Computed values

Q: What does LDA give for Hf₇CaS₁₂ [C2/m] (compare: mixture)?
A: The volume V calculated within the local density approximation (LDA) is 20.01 A^3/atom and the LDA formation energy is -1.722 eV atom⁻¹.

Task: estimate the r2SCANh result for TcTi₁₅Pb₇KO₄₀ [Cm].
Answer: average volume per atom 14 A^3/atom

Task: estimate the r2SCAN result for Au₂Hf₂N [P3̄m1].
Answer: magnetization M 0.0 μB per atom

Task: estimate the HSE06 result for ferric antimonate [P4̄2₁m].
Answer: magnetization M 0.0 μB per atom

Task: estimate the the study of a defect (r2SCAN, against HSE06's band edges) result for Si on P's site in KAl2PSe2 [P-4m2].
Answer: defect formation energy for a midgap Fermi level, minimized over the allowed atomic chemical potentials 0.98 eV

Task: estimate the derived from HSE06, and from the study of a defect (r2SCAN, against HSE06's band edges, with one trapped carrier's self-interaction removed) result for B on C's site in KSc(CO3)2 [R-3c].
Answer: impurity acceptor level depth, measured from the closest band edge 2.09 eV

As measured, Zn3V2O8 (Cmce) has a density of 5000 kg/m³.
Task: estimate the r2SCAN+U result for trizinc divanadate [Cmce].
Answer: density ρ 4.91 g cm⁻³ and energy above the convex hull of competing phases 0 meV atom⁻¹

Task: estimate the HSE06 result for In₂CuAsSe₂ [I4̄m2].
Answer: theoretical Eg^dir 0.52 eV and theoretical band gap with SOC 0.43 eV